Simulation summary

BaB₂O₄ in C2, No. 5
functional: r²SCAN, of the electrons alone
birefringence: 0.146
refractive index: 1.642
lab value: BaB2O4 (R3c): refractive index 1.67 (single crystal); BaB2O4 (beta, R3c): size of the birefringence 0.118

CsHgScI₆ in R3, No. 146
functional: r²SCAN+rVV10
density: 4.78 g/cm³
energy above competing phases: 118 meV/atom
cohesive energy: 2.66 eV/atom